| formula | symmetry | case | functional | remark | calculated E_gap [eV] | measured |
|---|---|---|---|---|---|---|
| Na₂In₃Br₅ | C2/m | - | HSE12s | - | 2.42 | - |
| YZnGa5 | P4/mmm | - | HISS | - | 0.00 | - |
| LiNbO3-type LiTaO₃ | - | - | hybrid DFT (HSE06) | - | 5.42 | band gap = 4.8 eV |
| Nb₄AlSiN₂ | P-6m2 | - | hybrid DFT (HSE06) | - | 0.00 | - |
| AgCuGa₄ | P4/mmm | - | rev-vdW-DF2 | - | 0.00 | - |
| MgAg2Al2 | C2/m | +3.6% biaxial strain in the (001) plane, other dimensions held | hybrid DFT (HSE06) | - | 0.00 | - |
| Ga₂Al₃As₅ | I-4m2 | - | M06 | - | 2.45 | - |
| lithium niobate-type ZnGeO₃ | - | - | hybrid DFT (HSE06) | - | 3.69 | - |
| ScZnRhO₄ | Imma | +0.75% isotropic strain within the (100) plane | hybrid DFT (HSE06) | - | 2.61 | - |
| AuGeAs2 | C2/m | at 5 GPa | HISS+SOC | - | 0.00 | - |
| Sc₅P₄As | Immm | - | MS0 | - | 0.00 | - |
| MgTaRh₂ | P4/mmm | - | TPSS | - | 0.00 | - |
| CaV₂O₆ | C2/m | -3% isotropic strain within the (001) plane | RS-DDH | - | 5.43 | - |
| MgBe2Zn2Se5 | R3m | - | DFT (PBEsol) | - | 1.93 | - |
| AgCu₂PTe₄ | I-42m | - | DFT (PBEsol) | - | 0.00 | - |
| Cu₂AlSi₂ | P-3m1 | - | HISS | - | 0.00 | - |
| Ga6Se5S | P3m1 | +2.4% uniaxial strain along [1-100], other dimensions held | r2SCAN+D3(BJ) | - | 1.23 | - |
| In2O3 | R3m | - | hybrid DFT (HSE06) | - | 2.01 | In2O3 (Ia-3): band gap = 2.8 eV (indirect) |
| MgScAg₄ | F-43m | - | hybrid DFT (HSE06) | - | 0.00 | - |
| MgZnHfO₄ | Imma | - | AM05+U | - | 3.50 | - |
| SnCdSe₂ | P6₃mc | cell parameters taken from SnZnSe₂ | r2SCAN+rVV10 | doubtful: the gap is so narrow that the bands may be crossed or inverted | 0.09 | - |
| In₄GaP₄Bi | Imm2 | - | r2SCAN+SOC | - | 0.00 | - |
| BaPdO₃ | P6₃/mmc | - | PBEsol+DMFT | - | 2.56 | - |
| HfTeS₄ | C2/m | - | HSE06+D3(BJ) | - | 1.31 | - |